{"formula": "gaseous Hf(NMe2)3(OAc)", "case": "name: (acetato)tris(dimethylamido)hafnium", "xc": "PBE0-D3(BJ)//ωB97X-D3(BJ)", "remark": "not checked against measurements", "vertical ionization energy [eV]": 7.13, "adiabatic ionization energy [eV]": 6.59}
{"formula": "amorphous form of Ga2O3", "case": "O atom (bonded to 3 Ga; 3.05 Å from the defect) at an O vacancy (charge +2; the missing O was bonded to 3 Ga; nearest metals Ga at 2.4 Å, Ga at 2.5 Å, Ga at 2.7 Å, Ga at 3.1 Å and Ga at 3.7 Å)", "xc": "HSE06 on r2SCAN geometries", "remark": "such values missed their lab check; a learned potential made the glass; includes a lasting rearrangement of the glass", "quadrupole coupling C_Q of ¹⁷O [MHz]": 5.94}
{"formula": "amorphous Ga-Zn oxide (Ga:Zn = 1:2)", "case": "Ga atom (bonded to 5 O; 2.98 Å from the defect) at an O vacancy (charge +2; the missing O was bonded to 2 Ga and 1 Zn; nearest metals Zn at 2.8 Å, Ga at 2.9 Å, Ga at 3.0 Å, Zn at 3.0 Å and Ga at 3.3 Å)", "xc": "LAK on r2SCAN geometries", "remark": "such values missed their lab check; a learned potential made the glass; includes a lasting rearrangement of the glass", "quadrupole coupling C_Q of ⁷¹Ga [MHz]": 23.7}
{"formula": "hydroxylated (-111) facet of m-HfO2 bearing 2.3 terminal and 2.3 bridging OH groups plus 2.3 adsorbed H2O per nm²", "case": "C atom (in C4H13N2Si; bonded to 3 H and N; one of 4 alike) of the adsorbed product of the step O-H* + SiH(NMe2)3 → O-SiH(NMe2)2* + HNMe2, coverage 0.76 per nm²", "xc": "r2SCAN on r2SCAN+rVV10 geometries", "remark": "the product may have lower forms", "Bader charge of C (ground state) [e]": 0.27, "Bader charge of C (with the core hole, counting its charge) [e]": -0.81, "adsorbate's gain of Bader electrons with the core hole (which overstates the charge transfer)": 0.14, "range of the initial-state C 1s shifts over the like atoms (highest less lowest) [eV]": 0.56}
{"formula": "InAl7N8", "sg": "Cm", "case": "Pd_{In}, an ordered alloy", "xc": "DD-RSH-CAM", "remark": "less sure for a partly filled d or f shell", "transition level above valence band (+2/+1) [eV]": 0.58, "transition level below conduction band (+2/+1) [eV]": 4.64, "transition level above valence band (+1/0) [eV]": 1.32, "transition level below conduction band (+1/0) [eV]": 3.89, "transition level above valence band (0/-1) [eV]": 2.97, "transition level below conduction band (0/-1) [eV]": 2.24}
{"formula": "wurtzite GaN", "sg": "P63mc", "case": "Ca_{Ga}–P_{N}, net spin 1 μB at charge +2 and 0 μB at charge +1, in a metastable form at charge +1", "xc": "r2SCAN + one-dimensional multiphonon theory with HSE06 coupling", "remark": "it has rearranged away from the named sites; one charge is never the lowest (negative U); such values missed their lab check badly, and real capture can be far faster", "direct multiphonon capture cross-section at 300 K (hole capture at charge +1) [cm²]": 2.9e-17}
{"formula": "clean (111) surface of rhodium", "case": "band of the C-H stretch of CH2 bonded to C and two Rh (the lower in wavenumber of 2 such; one mode per cell) at the reacting site before the step Et* + H* → C2H6 (earlier: C2H6 dissociates at a bond to H), 1.0 nm² cell", "xc": "DFT (PBEsol)", "remark": "not checked against measurements", "infrared intensity (per cell, field normal to the surface) [km/mol]": 2.9}
{"formula": "NiAl", "sg": "Pm-3m", "case": "vacancy-mediated Sb diffusion, starting from Sb on Ni's site and a vacancy of Ni, whose lowest pair has Sb moved to Al's site", "xc": "RPBE on r2SCAN geometries", "remark": "the same calculation in r2SCAN missed its lab check; may not be converged with the cell's size; an upper bound", "activation energy of diffusion at a fixed vacancy concentration [eV]": 1.67}
{"formula": "wurtzite AlN", "sg": "P63mc", "case": "Y on Al's site next to interstitial N, charge 0, Cs symmetry, local vibrational mode: the only one, mainly a stretch of N-N", "xc": "HSE06 at r2SCAN's lattice", "harmonic wavenumber [cm-1]": 1410}
{"formula": "rutile SnO2", "case": "Ir_{Sn}, net spin 2 μB at charge +1 and 1 μB at charge 0", "xc": "HSE06 hybrid DFT", "transition level above valence band (+1/0) [eV]": 1.73, "transition level below conduction band (+1/0) [eV]": 1.13}
{"formula": "gaseous ScCl2(NEt2)", "case": "name: dichloro(diethylamido)scandium", "xc": "r2SCAN-D4//ωB97X-D3(BJ)", "remark": "not checked against measurements", "vertical ionization energy [eV]": 8.09, "adiabatic ionization energy [eV]": 7.61, "vertical electron affinity [eV]": 0.40, "adiabatic electron affinity [eV]": 1.12, "anion vertical detachment energy [eV]": 1.34}
{"formula": "zincblende SiGe", "case": "Sn_{Ge}–V_{Si}, an ordered alloy, in its lowest form at each charge", "xc": "DD-r2SCAN", "remark": "the spin is unsure; not checked against measurements", "lowest principal value of the elastic dipole (positive if it expands the crystal) (charge 0) [eV]": -16.0, "middle principal value of the elastic dipole (positive if it expands the crystal) (charge 0) [eV]": 0.2, "highest principal value of the elastic dipole (positive if it expands the crystal) (charge 0) [eV]": 0.2}
{"formula": "cubic BAs", "case": "Na_{B}, charge -2, Na relaxed off the site, like an interstitial beside a vacancy", "xc": "r2SCAN meta-GGA", "distance from Na to As (the 3 nearest As among the neighbors of Na and of its starting site) [Å]": 2.38, "stretching force constant between Na and As (the 3 nearest As among the neighbors of Na and of its starting site) [eV/Å²]": 8.5, "distance from Na to B (the 3 nearest B among the neighbors of Na and of its starting site) [Å]": 2.39, "stretching force constant between Na and B (the 3 nearest B among the neighbors of Na and of its starting site) [eV/Å²]": 3.0, "distance from Na to As (the 4th to 6th nearest As among the neighbors of Na and of its starting site) [Å]": 2.73, "stretching force constant between Na and As (the 4th to 6th nearest As among the neighbors of Na and of its starting site) [eV/Å²]": 2.3}
{"formula": "loss of the hfac ligand from gas-phase TaCl4(hfac) to give TaCl4", "case": "hfac: hexafluoroacetylacetonato", "xc": "B2GP-PLYP-D3(BJ)//ωB97X-D3(BJ)", "remark": "not checked against measurements", "bond dissociation energy at 0 K [eV]": 4.59}
{"formula": "fourth transition state in the aqueous cleavage of the Ge-O bond of Ge(OH)3-OSiH3 (a cluster model of SiGe's oxide) by water", "case": "2 further explicit waters, in pure water, associative path; at this point: Ge-O breaks", "xc": "ωB97M-V/SMD//B3LYP-D4", "Ge-O Wiberg bond order (bond to the leaving group)": 0.16, "intrinsic atomic orbital charge on the central Ge [e]": 1.76, "intrinsic atomic orbital charge on the leaving O [e]": -0.88}
{"formula": "alpha-quartz SiO2", "sg": "P3221", "case": "Ge_{Si}–Na_{i}, net spin 0 μB at charge +1 and 1 μB at charge 0, in a metastable form at charge 0", "xc": "r2SCAN meta-GGA", "remark": "one charge is never the lowest (negative U); from an extrapolated curve; such values missed their lab check", "relaxation energy (charge 0, from the geometry of charge +1) [eV]": 2.34, "Huang Rhys factor (charge 0, from the geometry of charge +1)": 72}
{"formula": "wurtzite ZnO", "sg": "P63mc", "case": "Ir on Zn's site, charge +1, spin 1, about Cs symmetry, nucleus: Zn with 4 O at 1.96 to 1.99 Å, 3.19 Å from the atom with the most spin, mean of 2 alike", "xc": "r2SCAN on HSE06 geometries", "quadrupole coupling eQVzz/h of ⁶⁷Zn [MHz]": 8.21, "net spin on the atom (in its Voronoi cell) [electrons]": 0.011}
{"formula": "Fe on Mo's site beside a vacancy of Se in free-standing monolayer 2H-MoSe2", "xc": "r2SCAN+rVV10", "remark": "not checked against measurements", "binding energy (positive if they attract) (between neutral defects) [eV]": 1.12}
{"formula": "Al(Me-amd)Cl adsorbed on Al/Ru-terminated RuAl(110)", "case": "Me-amd: N,N'-dimethylacetamidinate", "xc": "optB88-vdW//rev-vdW-DF2", "remark": "the same calculation in rev-vdW-DF2 missed its lab check", "formation energy (against Al(s), CH4(g), NH3(g), HCl(g) and H2(g)) [eV]": -0.16}
{"formula": "cubic Y2O3", "sg": "Ia-3", "case": "interstitial O, net spin 1 μB at charge -1 and 0 μB at charge -2", "xc": "HISS", "remark": "one charge is never the lowest (negative U); this method missed its lab check", "transition level above valence band (-1/-2) [eV]": 2.21, "transition level below conduction band (-1/-2) [eV]": 4.21}
{"formula": "MoP", "sg": "P-6m2", "case": "vacancy-mediated Be diffusion, on Mo's site, paired with a vacancy of Mo", "xc": "r2SCAN meta-GGA", "remark": "not checked against measurements; a structure wasn't relaxed in its final electronic state; an upper bound; activation energies built on it missed their lab check", "migration barrier (within the (001) plane) [eV]": 3.93, "upper bound on the migration barrier (in all three dimensions) [eV]": 4.40, "top of the highest hop in which the guest moves (above the lowest guest-vacancy pair) [eV]": 3.05}
{"formula": "the sublimation 1/4 Zn4(C5H9O)4(Et)4(s) → ZnC7H14O(g) (C5H9O has SMILES [O-]CC1CCC1)", "case": "molecular crystal, space group I41/a, 2 formula units per primitive cell", "xc": "rev-vdW-DF2", "remark": "this method missed its lab check on differences between like compounds; probably too high, as the crystal has no thermal expansion or disorder", "sublimation entropy at 298 K and 1 bar [J/(mol K)]": 239}
{"formula": "polar orthorhombic (Pca21) Hf0.75Zr0.25O2 with Ge on 3.12% of the cation sites", "case": "stress-free, one quasi-random Hf23Zr8GeO64 cell, uniform polarization reversal with the polar and spacer layers swapping roles", "xc": "r2SCAN meta-GGA", "remark": "the same calculation in r2SCAN+rVV10 missed its lab check; another path to the same state is lower; real films switch at far lower fields", "intrinsic coercive field from the path's steepest slope (forward) [MV/cm]": 12.3, "intrinsic coercive field from the path's steepest slope (backward) [MV/cm]": 11.3}
{"formula": "the reaction Al(CH3)F* → Al(CH3)* + F* on Pt(111)", "xc": "harmonic transition-state theory on rev-vdW-DF2", "remark": "this method missed its lab check on barriers; a bond is so stretched that an adsorbate may be little more than its pieces", "log10 of the forward rate constant in s⁻¹ (200 °C)": -7.6, "log10 of the forward rate constant in s⁻¹ (300 °C)": -3.9, "log10 of the forward rate constant in s⁻¹ (400 °C)": -1.3}
{"formula": "β-Si3N4 (0001) with surface densities of 6.0 nm⁻² for NH2 and 6.0 nm⁻² for NH", "case": "Hf atom (in a molecule with no bond to the surface; bonded to O and 11 C) of intact adsorbed Hf(MeCp)2Me(OMe), coverage 0.67 per nm²", "xc": "r2SCAN on r2SCAN+rVV10 geometries", "Bader charge of Hf (ground state) [e]": 2.21, "Bader charge of Hf (with the core hole, counting its charge) [e]": 2.13, "adsorbate's gain of Bader electrons with the core hole (which overstates the charge transfer)": 0.06}
{"formula": "NbN", "sg": "Fm-3m", "case": "under a constant hydrostatic pressure of 4 GPa, in tension along [111], other stresses relaxed, stress and strain counted from the hydrostatic state", "xc": "r2SCAN meta-GGA", "remark": "in r2SCAN the structure is unstable, or nearly so, even before it's strained", "transverse strain (along [1-10], at 1% tensile strain) [%]": -0.4, "transverse strain (along [1-10], at 2.5% tensile strain) [%]": -1.0, "transverse strain (along [1-10], at 5% tensile strain) [%]": -1.9, "transverse strain (along [1-10], at 7.5% tensile strain) [%]": -2.8, "transverse strain (along [1-10], at 10% tensile strain) [%]": -3.7, "transverse strain (along [1-10], at 12.5% tensile strain) [%]": -4.7}
{"formula": "Mg3CdTe4", "sg": "P-43m", "case": "Co_{Mg}, an ordered alloy, with the pure elements as reservoirs", "xc": "rev-vdW-DF2 with HSE06 band edges", "remark": "not checked against measurements", "formation energy with Fermi level in mid gap [eV]": 2.70, "most stable charge with Fermi level in mid gap [e]": 0.00}
{"formula": "Nb", "sg": "Im-3m", "case": "Sc on Nb's site at the 1/2⟨111⟩ edge dislocation, Burgers vector 1/2⟨111⟩, line along ⟨112⟩, glide plane (110), one defect per 8.0 Å of line", "xc": "DFT (PBEsol)", "distance from Sc to its nearest atom (in the bulk) [Å]": 2.90, "Löwdin charge of Sc (in the bulk) [e]": 0.33}
{"formula": "alpha-Al2O3", "case": "C_{O}, net spin 0 μB at charge +2 and 1 μB at charge +1", "xc": "HISS + one-dimensional multiphonon theory with HSE06 coupling", "remark": "it has rearranged away from the named sites; a lower electronic state was found; one charge is never the lowest (negative U); the carrier changes its orbital on the way; depends on where the coupling is taken; such values missed their lab check badly, and real capture can be far faster", "direct multiphonon capture cross-section at 300 K (hole capture at charge +1) [cm²]": 3.9e-22}
{"formula": "ScAl", "sg": "Pm-3m", "case": "Ti migration by the vacancy mechanism, on Al's site, paired with a vacancy of Al", "xc": "PBEsol on r2SCAN geometries", "remark": "not checked against measurements", "solute-vacancy binding energy (positive if they attract) [eV]": -0.08}
{"formula": "Li/Ta co-substituted wurtzite GaN with cation-site fractions of 4.17% Li and 4.17% Ta", "case": "stress-free, one quasi-random Ga44Li2Ta2N48 cell, lowest unconstrained path found for polarization reversal in 48 formula units", "xc": "r2SCAN+rVV10", "volume per cation site (at the transition state) [Å³]": 23.45, "c/a ratio (at the transition state)": 1.641, "computed band gap (at the transition state) [eV]": 2.00}
{"formula": "Si2N2O", "sg": "Cmc21", "case": "Cr on Si's site, charge -2, spin 2, about C1 symmetry, nucleus: Si with 1 O at 1.64 Å and 3 N at 1.65 to 1.74 Å, 2.97 Å from the atom with the most spin", "xc": "r2SCAN on HSE06 geometries", "net spin on the atom (in its Voronoi cell) [electrons]": 0.017}